First-principles data

According to HSE, ordered Zr0.5Ti0.5S2 (P-3m1) (+2.4% biaxial strain in the (0001) plane) (remark: doubtful: the step to a band edge, which was taken from another method's bands, may not hold here) has a theoretical electronic band gap of 0.86 eV.
At the DFT-LDA level, GeSi2C2Sn (Cm) (+1.5% biaxial strain in the (100) plane, other dimensions held) shows a theoretical electronic band gap of 0.00 eV.